Computed values

With r2SCAN+rVV10 on rev-vdW-DF2 geometries, we obtain for an ordered monolayer of the carboxylic acid C5H10O2 (R-COOH → RCOO* + ½ H2, R = butyl) on bare TiC(100) (3.57 molecules per nm², 1 per cell) (remark: this kind of calculation missed its lab check; such changes were mostly too negative) a ΔWF upon coating of -0.31 eV. With HSE, we obtain for a Ga dangling bond (backed by two Sb and one O) near the interface of Al2O3 on Ga-terminated GaSb(001) (0.0 Å into the GaSb from interface 1, the upper cation-terminated (001) face of GaSb against Al2O3) (remark: one site in one model) a net magnetic moment (spin only) in charge state +1 of 0.00 μ_B, a nearest-neighbor distance of the Ga atom, to O, charge state +1 of 1.783 Å and an IAO charge of the Ga atom, charge state +1 of 0.49 e.